Within scalar-relativistic r2SCAN, an isolated pair of neutral Na and Re atoms (lowest electronic state found, head-on collision, by centre-of-mass energy) (remark: not checked against measurements; lacks spin-orbit coupling, which matters here) is found to have a distance of closest approach (at 1 eV) of 2.140 Å, a distance of closest approach (at 3 eV) of 1.903 Å, a distance of closest approach (at 10 eV) of 1.569 Å, a distance of closest approach (at 30 eV) of 1.282 Å and a distance of closest approach (at 100 eV) of 0.991 Å.

Within PBE0-D3(BJ)//ωB97X-D3(BJ), the gas-phase DI channel e⁻ + CF$_{3}$CH=CHF → 2e⁻ + CF$_{3}$CHCH + F⁺ (parent molecule: (E)-1,3,3,3-tetrafluoropropene) is found to have a thermochemical threshold energy at 0 K of 22.70 eV.

Within transition-state theory on r2SCAN+rVV10, the ligand transfer F* + BCl3 → Cl* + BFCl2, which hands Cl to a top Hf atom (originally bonded to 5 F and 3 O; already with 2 Cl in place of as many F; already 2.8 Å from its original site) on F-covered monoclinic HfO$_{2}$($\bar{1}$11), 18.3 F atoms/nm² (1.31 nm² surface cell) (remark: this method missed its lab check on barriers; a higher saddle may lie on the way; other bonds change too; the products lie above the transition state; the saddle covers only a later part of the step; the starting surface has a lower form; the surface is metastable, as it has a lower form) is found to have a log10 of the rate constant of crossing the barrier in s⁻¹ (from the adsorbed state, 150 °C) of 10.7, a log10 of the rate constant of crossing the barrier in s⁻¹ (from the adsorbed state, 250 °C) of 11.1 and a log10 of the rate constant of crossing the barrier in s⁻¹ (from the adsorbed state, 350 °C) of 11.5.

Within PBEsol ΔSCF on r2SCAN+rVV10 geometries, an N atom (in C4H11NSi; bonded to 2 C and Si; accepting an H bond from O) of the adsorbed product of the step O-SiMe2(NMe2)* + H → O-SiMe(NMe2)(CH2)* + H2 (earlier: SiMe2(NMe2)2 binds at O-H and loses NMe2 as HNMe2) on (101)-oriented α-cristobalite SiO$_{2}$ with a single-silanol surface concentration of 4.9 × 10¹⁴ cm⁻² (surface concentration Γ = 0.61 nm⁻²) (remark: its lab check passed, but had no case like this; the product may have lower forms) is found to have a core-level N 1s binding energy (from the vacuum level of the adsorbate-free surface, calibrated to one measured line) of 404.71 eV.

the electron-impact fragmentation of LuOF gas into the cation LuO⁺ and the atomic anion F⁻ was studied in CCSD(T)//ωB97X-D3(BJ) (remark: not checked against measurements), where its thermochemical threshold energy at 0 K equals 9.06 eV.

gaseous HfCl3(OH2) (name: aquatrichlorohafnium) was studied in ωB97M-V//ωB97X-D3(BJ) (remark: not checked against measurements), where its adiabatic electron affinity equals 1.10 eV.

B$_{2}$CoMo$_{2}$ (space group #71) was studied in r2SCAN (remark: not checked against measurements), where its share of the Fermi surface area (open sheets) equals 86 % and its share of the Fermi surface area (closed hole pockets) equals 14 %.

chd adsorbed on Si-terminated tetragonal WSi2(112) (chd: 1,3-cyclohexadiene) was studied in optB88-vdW//rev-vdW-DF2 (remark: the same calculation in rev-vdW-DF2 missed its lab check on binding energies), where its harmonic free energy of adsorption at 10 Pa (200 °C) equals -0.70 eV, its harmonic free energy of adsorption at 10 Pa (300 °C) equals -0.41 eV and its harmonic free energy of adsorption at 10 Pa (400 °C) equals -0.13 eV.

Cl on O's site next to a vacancy of O in Cu2O (space group Pn-3m) (charge -1, atom: Cl with 5 Cu at 2.15 to 2.72 Å, part of the defect) was studied in r2SCAN, where its Bader charge of Cl (ground state) equals -0.65 e.

Within rev-vdW-DF2 on r2SCAN+rVV10 geometries, an isolated Rh atom on unsupported graphene with a divacancy whose rim has 4 C sites occupied by O (remark: not checked against measurements) is found to have a barrier to pass through the sheet from where it lands of 1.68 eV and a barrier to pass through the sheet from its deepest site of 1.57 eV.

Within binary-encounter-Bethe (BEB) theory on Hartree-Fock orbitals with an ωB97M-V threshold, gaseous GeEtCl (name: chloro(ethyl)germanium) (remark: not checked against measurements) is found to have a total electron-impact ionization cross section at 70 eV of 12.3 Å², a total electron-impact ionization cross section at 100 eV of 11.7 Å², a total electron-impact ionization cross section at 200 eV of 8.93 Å², a total electron-impact ionization cross section at 500 eV of 5.07 Å² and a total electron-impact ionization cross section at 1000 eV of 3.03 Å².

Within HSE06, aluminum at the tin position in rutile tin(IV) oxide (space group #136) (charge 0, spin 1/2, about C2v symmetry, nucleus: O with 1 Al at 2.12 Å and 2 Sn at 2.21 Å, with the most spin) is found to have a net p spin on the atom (in its PAW sphere) of 0.700 electrons.